the reaction chd* → cyclo[CH2CHCHCHCHCH]* + H* on Rh(111) precovered with 6.0 Cl per nm², 1.01 nm² cell, chd: 1,3-cyclohexadiene by harmonic transition-state theory on RPBE//rev-vdW-DF2 (remark: the layer rearranges into a higher form than its reference, and a lower one may exist; any barrier to entering the layer is left out; may be too fast, as any rise to the separated fragments isn't counted) → log10 of the reactive sticking probability at 300 °C, assuming no blocking by the layer -17.0
Al3GaP4 [P-43m, #215], K_Al defect, an ordered alloy by HSE06 → minimum K–P interatomic distance in charge state +3 3.02 angstrom, displacement of K from the lattice site in charge state +3 0.94 angstrom, minimum K–P interatomic distance in charge state +1 2.85 angstrom, displacement of K from the lattice site in charge state +1 0.67 angstrom, minimum K–P interatomic distance in charge state 0 2.78 angstrom, displacement of K from the lattice site in charge state 0 0.68 angstrom
Si(100)-(2×1):H,OH with one of each on every dimer and all OH along the same edge of the row, C atom (in C6H19AlN3; bonded to 3 H and N; C-N 1.48 Å; one of 2 alike) of reacted Al(NMe2)3 (turned into C6H19AlN3 (with H from the slab, on O)), coverage 0.85 per nm² by PBEsol ΔSCF on r2SCAN+rVV10 geometries (remark: its lab check passed, but had no case like this; the surface is metastable, as it has a lower form; other products may be lower) → C 1s core-level binding energy (CLBE, from the surface's pre-adsorption vacuum level, aligned to one measured peak) 291.08 eV
hydroxylated α-Al2O3(0001) with 15.3 bridging OH/nm², reaction O-H* + NiCp2 → O-Ni(C5H5)* + CpH (first ligand exchange), 1.37 nm² cell by HSE06-D3(BJ)//r2SCAN+rVV10 (remark: r2SCAN+rVV10 missed its lab check on barriers) → activation barrier from the adsorbed state 1.79 eV, transition state energy with respect to the isolated reactants 0.96 eV, backward barrier from an intermediate 1.28 eV, overall reaction barrier, maximum energy rise from any state to a subsequent state, including product desorption 1.79 eV
monoclinic gallia, nearest-neighbor Si_Ga–Li_Ga pair, charge 0, spin 1/2, on the Ga site with 4 O at a mean 1.84 Å and the Ga site with 4 O at a mean 1.84 Å, about C1 symmetry, nucleus: Ga with 4 O at 1.83 to 1.86 Å, 3.3 Å from the atom with the most spin by DD-PBE0 on HSE06 geometries (remark: the isotropic part lacks core polarization) → isotropic hyperfine parameter a(⁶⁹Ga) -13.5 MHz, dipolar hyperfine coupling T(⁶⁹Ga) (A∥ = A_iso + 2T) 0.49 MHz
α-cristobalite SiO2(101), single-silanol coverage 4.9 OH/nm², one impact of a neutral 25 eV Ar atom, incident along the normal, on a line that passes 0.60 Å from H 0.1 Å above the top and 1.31 Å from O 0.3 Å below the top, slab at 0 K, at the moment of the greatest force on the projectile by r2SCAN+rVV10 on r2SCAN geometries (remark: not checked against measurements; one trajectory, not a mean) → E_pot − E_pot(slab at rest, projectile at ∞) 5.12 eV
CuAu-I ordered As2GaIn, Y_Ga defect, an ordered alloy, in its lowest form at each charge by HSE06 (remark: not checked against measurements) → relaxation volume in charge state 0 21.1 Å³, biaxial strain coefficient of the formation energy, (001) plane, tensile strain positive, charge state q = 0 -118 meV/%, slope of the formation energy with tensile strain under uniaxial stress along [100] of the tetragonal cell, charge 0 -58 meV/%
Si4O5N2 film on the Si(001) substrate, O atom (bonded to 1 B at 1.37 Å and 1 Si at 1.66 Å with an angle of 144°; bonded to the added B; 5.4 Å into the amorphous Si4O5N2 from the interface) at a Si dangling bond (backed by two N and one O) with B in place of the Si (charge 0; 4.0 Å into the amorphous Si4O5N2 from the interface) in a stack by HSE06 (remark: one small model of the interface) → oxygen partial atomic charge (IAO scheme, ground state) -0.69 e
3C-SiC (space group F-43m) doped with 1.5×10²¹ cm⁻³ Ti occupying 3.12% of the C sites, periodic array of neutral dopants, at the undoped r2SCAN lattice, site symmetry 3m, no spin-orbit coupling by r2SCAN (remark: not checked against measurements) → mean position above Ev of the Ti d level in the conduction band 3.20 eV, bottom of the Ti d level in the conduction band, measured from the valence band maximum 2.51 eV, upper limit of the conduction-band Ti d level above the valence band maximum (VBM) 4.33 eV, degree of filling of the Ti d-derived band lying in the conduction band 0.0 %, fraction of the conduction-band Ti d level localized on Ti 42 %
beta-Si3N4 [P63/m], B on Si's site next to C on Si's site, net spin 0 μB at charge -1 and 1 μB at charge -2 by HSE06 + one-dimensional multiphonon theory (remark: the pair isn't bound at some charges; from an extrapolated curve; such values missed their lab check badly, and real capture can be far faster) → direct non-radiative multiphonon capture cross-section for electrons at 300 K, defect initially in charge state -1 3.3e-20 cm², direct non-radiative multiphonon capture cross-section for electrons at 150 K, defect initially in charge state -1 8e-22 cm², direct non-radiative multiphonon capture cross-section for electrons at 450 K, defect initially in charge state -1 2.6e-19 cm², nonradiative electron capture coefficient at 300 K, direct multiphonon emission, for a center initially in charge state -1 4.5e-13 cm³/s, Eσ for electron capture near 300 K, initial charge state q = -1 0.14 eV
gallium(III) arsenide (GaAs), nearest-neighbor Te_As–C_As pair, charge 0, atom: Ga with 1 C at 2.02 Å, 2 As at 2.49 Å and 1 Te at 2.76 Å, 2.0 Å from the defect by PBEsol ΔSCF on r2SCAN geometries (remark: such values missed their lab check, which had only other elements; one k-point can split like atoms by about 0.3 eV) → ΔEB(Ga 2p) relative to the perfect crystal 0.12 eV
vapor-phase ligand metathesis of VCl4 with BH3 giving VHCl3 and BH2Cl by ωB97X-D3(BJ) → length of the first reactant's vanadium–chlorine bond undergoing reaction 2.12 angstrom, Mayer bond order of the reacting V-Cl bond in the first reactant 1.20, Hirshfeld charge of V in the first reactant 0.34 e, B–H interatomic distance for the bond undergoing reaction in the second reactant 1.20 angstrom, Mayer bond order (MBO) of the reactive B–H bond in the second reactant 0.98, net atomic charge of B in the second reactant from Hirshfeld analysis 0.18 e